DFT results

CaCu2O2 [Pnma, No. 62], element: Ca / r²SCAN+U, harmonic / lowest optical phonon frequency at Γ from r2SCAN+U (negative if imaginary) 53 cm⁻¹ / highest Γ-point phonon frequency without LO-TO splitting (r2SCAN+U) 632 cm⁻¹ / min ωph(q) over cell-doubling q (r2SCAN+U, < 0 if imaginary) 38 cm⁻¹ / imaginary soft-mode frequency from r2SCAN with a Hubbard U correction (most negative value, 0 if none) 0 cm⁻¹ / phonon ω_max (r2SCAN+U) 657 cm⁻¹ / centroid of the r2SCAN+U phonon DOS 271 cm⁻¹
Li2CrO3 [C2/m, No. 12] / harmonic phonons (r²SCAN+U, with PBEsol+U's Born charges) / lowest optical phonon frequency at Γ from r2SCAN+U (negative if imaginary) 116 cm⁻¹ / highest Γ-point phonon frequency without LO-TO splitting (r2SCAN+U) 725 cm⁻¹ / min ωph(q) over cell-doubling q (r2SCAN+U, < 0 if imaginary) 61 cm⁻¹ / imaginary soft-mode frequency from r2SCAN with a Hubbard U correction (most negative value, 0 if none) 0 cm⁻¹ / phonon ω_max (r2SCAN+U) 746 cm⁻¹ / centroid of the r2SCAN+U phonon DOS 406 cm⁻¹
Cu2Ta4O11 [C2/c] / r²SCAN+U, harmonic / lowest optical phonon frequency at Γ from r2SCAN+U (negative if imaginary) 26 cm⁻¹ / highest Γ-point phonon frequency without LO-TO splitting (r2SCAN+U) 913 cm⁻¹ / min ωph(q) over cell-doubling q (r2SCAN+U, < 0 if imaginary) 31 cm⁻¹ / imaginary soft-mode frequency from r2SCAN with a Hubbard U correction (most negative value, 0 if none) 0 cm⁻¹ / phonon ω_max (r2SCAN+U) 913 cm⁻¹ / centroid of the r2SCAN+U phonon DOS 357 cm⁻¹